Computed values

We ran r²SCAN+D3(BJ) on a neutral vacancy (V_As) in As (arsenic) (P3̄m1, #164) (simulation box of 36 atoms) and found that its mean outward shift of the defect site's first shell of neighbours is -0.011 Å and its largest shift of a host atom is 0.099 Å.

When an ultrathin sheet of In1 S1 Sb1 Se2 is calculated with LDA (remark: doubtful), the electron affinity is 4.86 eV.

When a neutral S monovacancy (V_S) (site 2 of 3) in S3 Sn1 Te1 Zr1 (P3m1, #156) (24-atom host supercell, chemical potentials taken from the elemental phases) is calculated with rVV10, the formation energy is 1.48 eV.

When the cesium silver niobium sulfide Cs₂AgNbS₄ (P1̄, #2) is calculated with HSE06, the lattice constant a is 14.46 Å, the lattice constant b is 6.003 Å and the lattice constant c is 14.48 Å.

We ran r²SCAN+rVV10 on the (0001) surface of Co2Sn3 (P63/mmc) (18.9 Å film) and found that its work function is 4.35 eV.

We ran HSE06 on a neutral Ga monovacancy (V_Ga) (site 1 of 2) in scandium gallium aluminum nitride ScGa₃Al₂N₆ (P4̄m2, #115) (simulation box of 48 atoms) (remark: doubtful: the cell, or its vacuum, may be too small for this result) and found that its calculated widest gap near the Fermi level is 1.093 eV, its calculated gap between filled and empty levels is 1.093 eV, its net spin moment of the cell is 1 μB and its largest spin moment on one atom is 0.406 μB.

We ran MS-B86bl on the (001) face of CuSbS₂ (copper antimony disulphide) (C2/c, #15) (10.6 Å thick) and found that its ionization energy is 4.67 eV. Experimentally, CuSbS2 (Pnma) has an ionisation energy of 4.98 eV (surface cleaned in vacuo, no thermal treatment, Sb- and S-rich surface, XPS).

We ran rVV10 on an ultrathin sheet of niobium tin sulfide NbSn₃S₈ (P2/m, #10) (1 ML) (remark: doubtful: the cells may differ in a second way, such as a distortion that only some of them made, so their differences needn't come from the stated change) and found that its density of states within about 0.2 eV of the Fermi level is 0.193 states/eV per atom.

We ran PBEsol on Ge1 Ni2 Pd2 Si1 (P4mm, #99) and found that its density of states within about 0.4 eV of the Fermi level is 0.205 states/eV per atom.

When the titanium vanadium nitride TiVN (P3m1, #156) is calculated with PET-OMat-S (machine-learned potential), the volume is 11.5 Å³ per atom.

We ran TM on the intermetallic HfPt₃Pd₄(010) surface (Immm, #71) (8.0 Å thick) (remark: doubtful: it includes the strain energy of another functional's geometry) and found that its surface energy is 2.39 J/m².

When the hexagonal tripotassium bismuthide(0001) surface (P6₃/mmc, #194) (10.9 Å thick) is calculated with HSE06, the calculated smallest direct gap is 0.668 eV.